Simulation summary

We ran PBE on a sheet of TiO2 (remark: doubtful) and found that its CBM depth below vacuum is 4.3 eV. We ran LDA on Ge2SbGaTe5 (P3m1) (-3% biaxial strain in the (0001) plane) and found that its mean biaxial stress (tension positive) is -2.628 GPa.